DFT results

With MACE-MPA-0 (machine-learned potential), we obtain for GaAg₂ (space group P6̄2m, No. 189) a volume of 17.3 Å³ per atom. With PBEsol, we obtain for the (110) surface of YAlSi (space group Cmcm) (14.8 Å film) a mean density of states in a window of roughly ±0.2 eV centred on EF of 0.456 states/eV per atom. Calculations on VCu₃Se₂S₂ (space group Cmm2, No. 35) with PBE (remark: doubtful: it includes the strain energy of another functional's geometry) yield a mixing enthalpy with respect to P4̄3m Cu₃VSe₄ and P4̄3m Cu₃VS₄ of -2.888 meV atom⁻¹. Calculations on Al₂GaInSb₄ (space group Cm, No. 8) with PBEsol yield a frequency of the lowest Γ-point optical mode (negative values denote imaginary frequencies) of 36.93 cm-1. With PBE, we obtain for neutral Al_Ga in AlGaMo₆ (space group Pm3̄, No. 200) (relative to the pure elements, supercell of 32 atoms) (remark: doubtful: it includes the strain energy of another functional's geometry) an energy of formation of -0.33 eV. Calculations on a sheet of Bi2Te2Se with HSE06 yield an E_vac − E_VBM of 5.92 eV. Calculations on C_N (next to 1 In and 3 Sc) in InScN₂ (space group Pmn2₁, No. 31) (1 in every 16 substituted) with r²SCAN+D3(BJ)-ATM yield a computed widest band gap in the vicinity of the Fermi level of 0.979 eV and a computed ε(lowest unoccupied) − ε(highest occupied) of 0.979 eV. With PBE, we obtain for the (110) surface of CrKRb₂F₆ (space group Fm3̄m, No. 225) (6.3 Å thick) a total magnetic moment per atom of 0.30 μB/atom.